crystal, space group, theory, largest magnetic moment from the spin density integrated over an atomic sphere [μB]
trigonal Ba3O9Ru2Sr, P-3m1, r2SCAN, 1.42
Sc6Fe2Au, Immm, r2SCAN, 2.14